Simulation summary

Pt5Fe4 (I4/mmm); r2SCAN+rVV10 (remark: doubtful: it includes the strain energy of another functional's geometry); heat of formation -0.24 eV atom⁻¹
AlNiSc (P-62m); OFR2 (remark: doubtful: it includes the strain energy of another functional's geometry); heat of formation -0.65 eV atom⁻¹
TiZr2S6 (C2/m), sheet, 1 layer; r2SCAN+D3(BJ); heat of formation -1.68 eV atom⁻¹
Al2La3Ge4 (C2/m); PET-OMAD-S (machine-learned potential); heat of formation -0.68 eV atom⁻¹
LiCN (Pnma); DFT-r2SCAN; heat of formation -0.37 eV atom⁻¹ [experiment: formation enthalpy -121 kJ/mol, or -0.418 eV/atom]
W2Nb (P-3m1); MACE-MPA-0 (machine-learned potential); heat of formation -0.07 eV atom⁻¹
SrGeN2 (I-42d); PET-OMat-S (machine-learned potential); heat of formation -0.60 eV atom⁻¹
AlGa5P5Sb (Pmm2); DFT-PBEsol; heat of formation -0.34 eV atom⁻¹